Simulation summary

fergusonite LaNbO$_4$ was studied in r2SCAN, where its magnetic moment per atom equals 0.00 μB per atom. HgNaO$_4$P (Cmcm, orthorhombic) was studied in r2SCAN, where its magnetic moment per atom equals 0.00 μB per atom. Within PBE, lanthanum rhodium zinc germanide (LaRh$_6$ZnGe$_3$) (P-6m2, hexagonal) is found to have a magnetic moment per atom of 0.00 μB per atom. Within r2SCAN, LT-Mo$_2$O$_8$Zr is found to have a magnetic moment per atom of 0.00 μB per atom. Tc$_3$Pt intermetallic (Pm-3m, cubic) was studied in r²SCAN+rVV10, where its magnetic moment per atom equals 0.00 μB per atom. Within r2SCAN, LiZnTa4O12 (Cmmm) is found to have a magnetic moment per atom of 0.00 μB per atom. Within r2SCAN, ClLuMoO$_4$ (P-1, triclinic) is found to have a magnetic moment per atom of 0.00 μB per atom. strontium tantalum nitride (SrTaN$_2$) (R-3m, rhombohedral) was studied in r2SCAN, where its magnetic moment per atom equals 0.00 μB per atom.